Calculated properties

We ran ωB97M-V//ωB97X-D3(BJ) on the gas-phase dissociation S(OH)(OtBu)⁻ (rearranged) → S(OtBu)⁻ + OH (remark: not checked against measurements) and found that its E_diss at 0 K is 2.74 eV.

We ran ωB97M-V//ωB97X-D3(BJ) on the gas-phase dissociation GeCl(NMe2)2⁺ → GeCl(NMe2) + NMe2⁺ (rearranged) (remark: not checked against measurements) and found that its E_diss at 0 K is 0.17 eV.

We ran ωB97M-V//ωB97X-D3(BJ) on the gas-phase dissociation Pt(NH2)(acac)⁻ → Pt(acac)⁻ + NH2 (acac: acetylacetonato) (remark: not checked against measurements) and found that its E_diss at 0 K is 3.52 eV.

When the gas-phase dissociation YCl3(NMe3)⁻ → YCl3⁻ + NMe3 is calculated with ωB97M-V//ωB97X-D3(BJ) (remark: not checked against measurements), the E_diss at 0 K is 0.52 eV.

We ran ωB97M-V//ωB97X-D3(BJ) on the gas-phase dissociation SbCl2(OSiMe3)⁻ → SbCl(OSiMe3) + Cl⁻ (remark: not checked against measurements) and found that its E_diss at 0 K is 1.53 eV.

We ran ωB97M-V//ωB97X-D3(BJ) on the gas-phase dissociation Hf(OMe)4(py)⁺ → Hf(OMe)3(py)⁺ + OCH3 (py: pyridine) (remark: not checked against measurements) and found that its E_diss at 0 K is 0.93 eV.

When the gas-phase dissociation IrCp(CO)(NCMe)⁺ (rearranged) → IrCp(NCMe)⁺ (rearranged) + CO (NCMe: acetonitrile) is calculated with ωB97M-V//ωB97X-D3(BJ) (remark: not checked against measurements; far from the other functionals), the E_diss at 0 K is 2.25 eV.

When the gas-phase dissociation Mg(OH)(hfac)⁺ → Mg(OH) + hfac⁺ (rearranged) (hfac: hexafluoroacetylacetonato) is calculated with ωB97M-V//ωB97X-D3(BJ) (remark: not checked against measurements), the E_diss at 0 K is 5.57 eV.

When the gas-phase dissociation HfCl3(hmds)⁺ → HfCl2(hmds) + Cl⁺ (hmds: bis(trimethylsilyl)amido) is calculated with ωB97M-V//ωB97X-D3(BJ) (remark: not checked against measurements), the E_diss at 0 K is 9.47 eV.

When the gas-phase dissociation NbF5(NCMe)⁺ (rearranged) → NbF5⁺ + MeCN (NCMe: acetonitrile) is calculated with ωB97M-V//ωB97X-D3(BJ) (remark: not checked against measurements), the E_diss at 0 K is 2.42 eV.

When the gas-phase dissociation Sn(iPr)(NMe2)2⁺ → Sn(iPr)(NMe2) + NMe2⁺ (rearranged) is calculated with ωB97M-V//ωB97X-D3(BJ) (remark: not checked against measurements), the E_diss at 0 K is 0.89 eV.

When the gas-phase dissociation Cu(acac)(NCMe)⁻ (rearranged) → Cu(acac)⁻ + MeCN (NCMe: acetonitrile, acac: acetylacetonato) is calculated with ωB97M-V//ωB97X-D3(BJ) (remark: not checked against measurements; the ion may have a lower form), the E_diss at 0 K is 0.87 eV.

When the gas-phase dissociation Si(GeH3)(NMe2)3⁺ → Si(GeH3)(NMe2)2⁺ + NMe2 is calculated with ωB97M-V//ωB97X-D3(BJ) (remark: not checked against measurements), the E_diss at 0 K is 1.85 eV.

When the gas-phase dissociation Zr(NMe2)2(OH)⁺ → Zr(NMe2)(OH) + NMe2⁺ (rearranged) is calculated with ωB97M-V//ωB97X-D3(BJ) (remark: not checked against measurements; a ground state's spin is unsure; spin-contaminated), the E_diss at 0 K is 4.18 eV.

We ran ωB97M-V//ωB97X-D3(BJ) on the gas-phase dissociation Ti(NMe2)3(OSiH3)⁻ → Ti(NMe2)2(OSiH3)⁻ + NMe2 (remark: not checked against measurements; a ground state's spin is unsure) and found that its E_diss at 0 K is 3.59 eV.

When the gas-phase dissociation Pt(CO)2(PMe3)⁺ → Pt(CO)(PMe3) + CO⁺ is calculated with ωB97M-V//ωB97X-D3(BJ) (remark: not checked against measurements), the E_diss at 0 K is 8.22 eV.

We ran ωB97M-V//ωB97X-D3(BJ) on the gas-phase dissociation MgCl(NiPr2)⁻ → Mg(NiPr2)⁻ + Cl (remark: not checked against measurements) and found that its E_diss at 0 K is 4.38 eV.

When the gas-phase dissociation Zn(NMe2)⁺ → Zn + NMe2⁺ (rearranged) is calculated with ωB97M-V//ωB97X-D3(BJ) (remark: not checked against measurements; the ion is at best metastable), the E_diss at 0 K is -1.19 eV.

We ran ωB97M-V//ωB97X-D3(BJ) on the gas-phase dissociation Se(NHMe)(NEtMe)⁺ → Se(NEtMe) + NHMe⁺ (rearranged) (remark: not checked against measurements; the ion is at best metastable) and found that its E_diss at 0 K is 0.71 eV.

We ran ωB97M-V//ωB97X-D3(BJ) on the gas-phase dissociation WO2(OtBu)2⁺ → WO(OtBu)2⁺ + O (remark: not checked against measurements) and found that its E_diss at 0 K is 4.11 eV.

We ran ωB97M-V//ωB97X-D3(BJ) on the gas-phase dissociation NbCl4(OSiMe3)⁺ → NbCl3(OSiMe3) + Cl⁺ (remark: not checked against measurements) and found that its E_diss at 0 K is 6.58 eV.

When the gas-phase dissociation GeH3(hmds)⁻ → GeH2(hmds)⁻ + H (hmds: bis(trimethylsilyl)amido) is calculated with ωB97M-V//ωB97X-D3(BJ) (remark: not checked against measurements; the ion is at best metastable), the E_diss at 0 K is 0.97 eV.

We ran ωB97M-V//ωB97X-D3(BJ) on the gas-phase dissociation YEt2(NH2)⁺ (rearranged) → YEt2⁺ + NH2 (remark: not checked against measurements) and found that its E_diss at 0 K is 2.39 eV.

When the gas-phase dissociation Co(OAc)3⁻ → Co(OAc)2⁻ (rearranged) + OAc is calculated with ωB97M-V//ωB97X-D3(BJ) (remark: not checked against measurements), the E_diss at 0 K is 4.38 eV.

When the gas-phase dissociation CrO2(OH)(OtBu)⁺ → CrO(OH)(OtBu)⁺ + O is calculated with ωB97M-V//ωB97X-D3(BJ) (remark: not checked against measurements; the double hybrid and the other functionals disagree; the ion is at best metastable), the E_diss at 0 K is 2.88 eV.

When the dissociation of SbCl2(NiPr2)⁻ into SbCl(NiPr2) and Cl⁻ in the gas phase is calculated with ωB97M-V//ωB97X-D3(BJ) (remark: not checked against measurements), the E_diss at 0 K is 1.33 eV.

We ran ωB97M-V//ωB97X-D3(BJ) on the gas-phase dissociation ScCp2(SH)⁺ → ScCp(SH)⁺ + Cp (remark: not checked against measurements) and found that its E_diss at 0 K is 2.38 eV.

We ran ωB97M-V//ωB97X-D3(BJ) on the gas-phase dissociation IrCp(CO)(NCMe)⁻ → IrCp(NCMe)⁻ + CO (NCMe: acetonitrile) (remark: not checked against measurements; far from the other functionals; the ion may have a lower form) and found that its E_diss at 0 K is 1.44 eV.

We ran ωB97M-V//ωB97X-D3(BJ) on the gas-phase dissociation TiH(iPr)3⁺ (rearranged) → Ti(iPr)3⁺ (rearranged) + H (remark: not checked against measurements) and found that its E_diss at 0 K is 2.52 eV.

When the gas-phase dissociation CrCp(NH2)⁺ → CrCp⁺ + NH2 is calculated with ωB97M-V//ωB97X-D3(BJ) (remark: not checked against measurements), the E_diss at 0 K is 3.34 eV.

We ran ωB97M-V//ωB97X-D3(BJ) on the gas-phase dissociation Ti(NMe2)3(OSiH3)⁺ → Ti(NMe2)2(OSiH3)⁺ + NMe2 (remark: not checked against measurements) and found that its E_diss at 0 K is 2.35 eV.

We ran ωB97M-V//ωB97X-D3(BJ) on the gas-phase dissociation S(NEt2)2⁻ (in loosely held pieces) → S(NEt2) + NEt2⁻ (remark: not checked against measurements; the ion is at best metastable) and found that its E_diss at 0 K is 0.98 eV.